compound, case, theory, remark, initial-state chemical shift of the O 1s binding energy from its mean in the defect-free film [eV], initial-state O 1s core-level binding energy shift relative to the same atom in the defect-free structure [eV]
amorphous 2:1:3 indium-gallium-zinc oxide, "O atom (bonded to 2 In and 2 Zn; 2.92 Å from the defect) at an O vacancy holding one H (charge -1; as H on metal; the missing O was bonded to 1 In and 3 Zn; nearest metals Zn at 2.0 Å, Zn at 2.2 Å, In at 2.2 Å, Zn at 2.4 Å and Zn at 3.2 Å)", r2SCAN, "not checked against measurements; a learned potential made the glass; it may ionize in a larger cell; metals trap two of the electrons, and in HSE06 such forms are almost never as stable as charge +1; without the cell's charged background, about 0.2 eV higher per unit of positive charge; with the core hole its sign may differ", -0.21, 0.14
amorphous oxide of In and Ga in the atomic ratio 1:1, "O atom (bonded to 2 In and 1 Ga; 3.31 Å from the defect) at two interstitial H from a split H2 (charge 0; as one H on metal and a hydroxyl; the metals nearest to either H are In at 1.8 Å, Ga at 2.3 Å, In at 2.7 Å, In at 2.7 Å and In at 2.8 Å)", r2SCAN, not checked against measurements; a learned potential made the glass; with the core hole its sign may differ, -0.27, -0.01
amorphous oxide of Ga and Zn in the atomic ratio 5:1, "O atom (bonded to 3 Ga; 3.05 Å from the defect) at interstitial H (charge +1; as a hydroxyl; nearest metals Ga at 2.3 Å, Ga at 2.3 Å, Ga at 2.5 Å, Ga at 3.3 Å and Ga at 3.3 Å)", r2SCAN, "not checked against measurements; a learned potential made the glass; without the cell's charged background, about 0.2 eV higher per unit of positive charge; with the core hole its sign may differ", 0.43, -0.06
amorphous In-Ga-Zn oxide (In:Ga:Zn = 2:3:1), "O atom (bonded to 2 In and 1 Zn; 3.81 Å from the defect) at interstitial H (charge -1; as H on metal; nearest metals In at 2.0 Å, In at 2.0 Å, Ga at 2.6 Å, Zn at 3.2 Å and In at 3.3 Å)", r2SCAN, "not checked against measurements; a learned potential made the glass; usually not the lowest form at this charge; without the cell's charged background, about 0.2 eV higher per unit of positive charge; with the core hole its sign may differ", -0.20, 0.17
amorphous oxide of Ga and Zn in the atomic ratio 1:1, "O atom (bonded to 2 Ga and 1 Zn; 2.92 Å from the defect) at an O vacancy holding one H (charge +1; as H on metal; the missing O was bonded to 2 Ga and 1 Zn; nearest metals Ga at 1.8 Å, Zn at 2.0 Å, Ga at 2.8 Å, Ga at 3.5 Å and Ga at 3.6 Å)", r2SCAN, "not checked against measurements; a learned potential made the glass; without the cell's charged background, about 0.2 eV higher per unit of positive charge; with the core hole its sign may differ", 0.18, 0.07
amorphous oxide of In and Zn in the atomic ratio 1:1, "O atom (bonded to 2 In and 2 Zn; 3.63 Å from the defect) at an O vacancy (charge 0; the missing O was bonded to 3 In and 1 Zn; nearest metals Zn at 1.6 Å, In at 2.0 Å, In at 2.0 Å, In at 2.9 Å and In at 3.1 Å)", r2SCAN, not checked against measurements; a learned potential made the glass; with the core hole its sign may differ, 0.36, 0.03
amorphous oxide of Ga and Zn in the atomic ratio 1:5, "O atom (bonded to 1 Ga and 3 Zn; 3.39 Å from the defect) at an O vacancy (charge +2; the missing O was bonded to 1 Ga and 3 Zn; nearest metals Zn at 2.3 Å, Zn at 2.4 Å, Zn at 2.5 Å, Ga at 3.1 Å and Zn at 3.4 Å)", r2SCAN, "not checked against measurements; a learned potential made the glass; includes a lasting rearrangement of the glass; without the cell's charged background, about 0.2 eV higher per unit of positive charge; with the core hole its sign may differ", 0.91, 0.30
amorphous In-Ga-Zn oxide (In:Ga:Zn = 4:1:1), "O atom (bonded to 2 In and 1 Ga; 3.35 Å from the defect) at an O vacancy holding one H (charge +1; as H on metal; the missing O was bonded to 3 In; nearest metals In at 2.1 Å, In at 2.2 Å, In at 2.2 Å, In at 3.0 Å and In at 3.5 Å)", r2SCAN, "not checked against measurements; a learned potential made the glass; without the cell's charged background, about 0.2 eV higher per unit of positive charge; with the core hole its sign may differ", -0.02, 0.08
amorphous oxide of In and Zn in the atomic ratio 1:3, "O atom (bonded to 4 Zn; 2.91 Å from the defect) at an O vacancy holding one H (charge -1; as H on metal; the missing O was bonded to 2 In and 1 Zn; nearest metals Zn at 1.9 Å, In at 2.1 Å, In at 2.2 Å, Zn at 2.6 Å and Zn at 2.9 Å)", r2SCAN, "not checked against measurements; a learned potential made the glass; it may ionize in a larger cell; metals trap two of the electrons, and in HSE06 such forms are almost never as stable as charge +1; without the cell's charged background, about 0.2 eV higher per unit of positive charge; with the core hole its sign may differ", 0.43, 0.01
amorphous Ga2O3, "O atom (bonded to 3 Ga; 2.56 Å from the defect) (the higher in shift of 2 such) at an O vacancy holding one H (charge +1; as H on metal; the missing O was bonded to 3 Ga; nearest metals Ga at 1.7 Å, Ga at 2.1 Å, Ga at 2.3 Å, Ga at 3.3 Å and Ga at 3.3 Å)", r2SCAN, "not checked against measurements; a learned potential made the glass; without the cell's charged background, about 0.2 eV higher per unit of positive charge; with the core hole its sign may differ", 0.09, -0.28
amorphous In-Ga oxide (In:Ga = 2:1), "O atom (bonded to 1 In and 2 Ga; 2.93 Å from the defect) at interstitial H (charge -1; as a hydroxyl; nearest metals In at 2.4 Å, In at 2.5 Å, In at 2.5 Å, In at 2.6 Å and Ga at 3.0 Å)", r2SCAN, "not checked against measurements; a learned potential made the glass; metals trap two of the electrons, and in HSE06 such forms are almost never as stable as charge +1; includes a lasting rearrangement of the glass; without the cell's charged background, about 0.2 eV higher per unit of positive charge; with the core hole its sign may differ", 0.28, 0.17
amorphous 3:1:1 indium-gallium-zinc oxide, "O atom (bonded to 4 In; 3.74 Å from the defect) at an O vacancy with one H 2.7 Å away (charge -1; as H on metal; the missing O was bonded to 4 In; the metals nearest to the vacant site are In at 1.9 Å, In at 2.3 Å, In at 2.6 Å, In at 2.7 Å and In at 2.8 Å)", r2SCAN, "not checked against measurements; a learned potential made the glass; it may ionize in a larger cell; metals trap two of the electrons, and in HSE06 such forms are almost never as stable as charge +1; without the cell's charged background, about 0.2 eV higher per unit of positive charge; with the core hole its sign may differ", 0.03, -0.12
amorphous oxide of In and Ga in the atomic ratio 1:2, "O atom (bonded to 1 In and 3 Ga; 3.38 Å from the defect) at an O vacancy (charge 0; the missing O was bonded to 3 In and 1 Ga; nearest metals In at 1.7 Å, Ga at 2.1 Å, In at 2.3 Å, In at 2.4 Å and Ga at 3.0 Å)", r2SCAN, not checked against measurements; a learned potential made the glass; with the core hole its sign may differ, 1.17, 0.11
amorphous In-Ga-Zn oxide (In:Ga:Zn = 1:1:2), "O atom (bonded to 3 Zn; 3.38 Å from the defect) at an O vacancy with one H 2.4 Å away (charge -1; as H on metal; the missing O was bonded to 1 In, 1 Ga and 2 Zn; the metals nearest to the vacant site are Zn at 1.5 Å, Zn at 1.6 Å, In at 2.0 Å, Ga at 3.0 Å and Ga at 3.6 Å)", r2SCAN, "not checked against measurements; a learned potential made the glass; it may ionize in a larger cell; metals trap two of the electrons, and in HSE06 such forms are almost never as stable as charge +1; includes a lasting rearrangement of the glass; without the cell's charged background, about 0.2 eV higher per unit of positive charge; with the core hole its sign may differ", -0.63, 0.03
amorphous oxide of Ga and Zn in the atomic ratio 1:2, "O atom (neighbours Ga at 1.82 Å (which has 4 O), Zn at 1.91 Å (5 O), Zn at 1.91 Å (4 O); 3.08 Å from the defect) at an O vacancy holding two H (charge 0; as two H on metals; the missing O was bonded to 1 Ga and 3 Zn; nearest metals Zn at 2.0 Å, Ga at 2.2 Å, Zn at 2.3 Å, Zn at 2.3 Å and Ga at 3.3 Å)", r2SCAN, not checked against measurements; a learned potential made the glass; with the core hole its sign may differ, -0.28, -0.42
amorphous oxide of In and Zn in the atomic ratio 1:2, "O atom (bonded to 4 Zn; 3.49 Å from the defect) at an O vacancy holding one H (charge +1; as H on metal; the missing O was bonded to 1 In and 3 Zn; nearest metals Zn at 1.9 Å, Zn at 1.9 Å, In at 2.4 Å, Zn at 2.8 Å and In at 3.0 Å)", r2SCAN, "not checked against measurements; a learned potential made the glass; includes a lasting rearrangement of the glass; without the cell's charged background, about 0.2 eV higher per unit of positive charge; with the core hole its sign may differ", -0.26, -0.09
amorphous In-Ga-Zn oxide (In:Ga:Zn = 1:2:1), "O atom (bonded to 2 Ga and 1 Zn; 3.62 Å from the defect) at an O vacancy holding one H (charge -1; as H on metal; the missing O was bonded to 1 In, 1 Ga and 1 Zn; nearest metals Ga at 1.6 Å, Zn at 1.7 Å, In at 2.5 Å, Zn at 3.2 Å and Ga at 3.2 Å)", r2SCAN, "not checked against measurements; a learned potential made the glass; metals trap two of the electrons, and in HSE06 such forms are almost never as stable as charge +1; without the cell's charged background, about 0.2 eV higher per unit of positive charge; with the core hole its sign may differ", -0.01, -0.15
amorphous oxide of In and Ga in the atomic ratio 1:5, "O atom (bonded to 1 In and 2 Ga; to 2 In and 2 Ga without the defect; 3.75 Å from the defect) at an O vacancy holding one H (charge +1; as H on metal; the missing O was bonded to 1 In and 2 Ga; nearest metals Ga at 1.8 Å, In at 2.3 Å, Ga at 3.0 Å, Ga at 3.6 Å and Ga at 3.7 Å)", r2SCAN, "not checked against measurements; a learned potential made the glass; includes a lasting rearrangement of the glass; without the cell's charged background, about 0.2 eV higher per unit of positive charge; with the core hole its sign may differ", -0.64, -0.51
amorphous 5:1:6 indium-gallium-zinc oxide, "O atom (bonded to 1 Ga and 3 Zn; 2.75 Å from the defect) at an O vacancy holding two H (charge +2; as one H on metal and a hydroxyl; the missing O was bonded to 2 In and 1 Ga; nearest metals Ga at 1.8 Å, In at 2.3 Å, In at 2.4 Å, Zn at 3.4 Å and Zn at 3.7 Å)", r2SCAN, "not checked against measurements; a learned potential made the glass; without the cell's charged background, about 0.2 eV higher per unit of positive charge; with the core hole its sign may differ", 0.36, -0.39
amorphous 1:4:1 indium-gallium-zinc oxide, "O atom (bonded to 1 In and 2 Ga; 3.41 Å from the defect) at interstitial H (charge -1; as H on metal; nearest metals Zn at 1.8 Å, In at 1.9 Å, Ga at 2.9 Å, Zn at 2.9 Å and In at 3.1 Å)", r2SCAN, "not checked against measurements; a learned potential made the glass; usually not the lowest form at this charge; without the cell's charged background, about 0.2 eV higher per unit of positive charge; with the core hole its sign may differ", -0.02, -0.17
amorphous oxide of In and Zn in the atomic ratio 2:1, "O atom (bonded to 3 In and 1 Zn; 3.14 Å from the defect) at two interstitial H from a split H2 (charge 0; as one H on metal and a hydroxyl; the metals nearest to either H are Zn at 1.6 Å, Zn at 2.4 Å, In at 2.5 Å, Zn at 2.6 Å and In at 2.7 Å)", r2SCAN, not checked against measurements; a learned potential made the glass; with the core hole its sign may differ, 0.16, -0.02
amorphous 1:3:2 indium-gallium-zinc oxide, "O atom (bonded to 2 Ga and 1 Zn; 3.45 Å from the defect) at an O vacancy holding one H (charge -1; as H on metal; the missing O was bonded to 2 Ga and 1 Zn; nearest metals Ga at 1.5 Å, Ga at 1.7 Å, Zn at 2.3 Å, Ga at 3.2 Å and Ga at 3.3 Å)", r2SCAN, "not checked against measurements; a learned potential made the glass; metals trap two of the electrons, and in HSE06 such forms are almost never as stable as charge +1; without the cell's charged background, about 0.2 eV higher per unit of positive charge; with the core hole its sign may differ", -0.24, 0.04
amorphous oxide of In and Zn in the atomic ratio 5:1, "O atom (bonded to 3 In; to 4 In without the defect; 3.72 Å from the defect) at interstitial H (charge -1; as H on metal; nearest metals In at 1.8 Å, In at 2.3 Å, In at 2.4 Å, In at 3.6 Å and In at 3.7 Å)", r2SCAN, "not checked against measurements; a learned potential made the glass; usually not the lowest form at this charge; includes a lasting rearrangement of the glass; without the cell's charged background, about 0.2 eV higher per unit of positive charge; with the core hole its sign may differ", 0.25, -0.23
amorphous In2O3, "O atom (bonded to 3 In; 3.32 Å from the defect) at an O vacancy (charge +2; the missing O was bonded to 3 In; nearest metals In at 2.3 Å, In at 2.4 Å, In at 3.3 Å, In at 3.4 Å and In at 4.0 Å)", r2SCAN, "not checked against measurements; a learned potential made the glass; includes a lasting rearrangement of the glass; without the cell's charged background, about 0.2 eV higher per unit of positive charge; with the core hole its sign may differ", -0.65, -0.19